According to DFT (r2SCAN), Mo3Si4 in I4/mmm has a shear modulus of 175 GPa and a Young's modulus of 418 GPa. According to r2SCAN+rVV10, In2Rb3As2 in Immm has a theoretical band gap of 0.00 eV. At the DFT (r2SCAN) level, Re3VSc2 in R-3m shows a bulk modulus of 209 GPa. According to DFT (r2SCAN), Ga3Cu7La2 in P2/m has a bulk modulus of 104 GPa. According to DFT (r2SCAN), ZnTlLiSe2 in P3m1 has a net moment of 0.00 μB per atom. At the DFT (r2SCAN) level, spinel MgY2Te4 shows a shear modulus of 15 GPa and a Young's modulus of 41 GPa. At the r2SCAN+rVV10 level, InAs4Te7 in P-3m1 shows an energy of formation of -0.04 eV per atom. At the r2SCAN+U, with HSE06's ε∞ level, V4Ni2O9 in Cc shows a highest vibration at Γ, with the longitudinal shift of 749 cm⁻¹ and a largest principal refractive index of 2.61. At the G0W0 with the Bethe-Salpeter equation (from r2SCAN) level, PtLa2BaO5 in P4/mbm shows an energy of the lowest direct exciton by G0W0 and the Bethe-Salpeter equation of 3.68 eV and a theoretical binding energy of the exciton that the optical gap counts of 0.56 eV. According to DFT (PBEsol), a (210)-oriented FeB2 surface in Pnma (no spin) has a surface energy of 3.01 J/m². According to Boltzmann equation in r2SCAN, ordered CuIn0.5Al0.5SeS in C2 has a share of the lattice thermal conductivity that is tunnelling between modes at 300 K by the Boltzmann equation in r2SCAN of 1.80 %, a ratio of the best direction's lattice thermal conductivity to the worst's at 300 K by the Boltzmann equation in r2SCAN of 1.19, a lattice thermal conductivity in its worst direction at 300 K by the Boltzmann equation in r2SCAN of 4.62 W/(m K), a mean width of the phonons, as a share of their frequency, at 300 K by the Boltzmann equation in r2SCAN of 2.85 % and a mean lattice thermal conductivity at 300 K by the Boltzmann equation in r2SCAN of 5.04 W/(m K). At the DFT (r2SCAN) level, Ti2BC in Cmcm shows a bulk modulus of 226 GPa.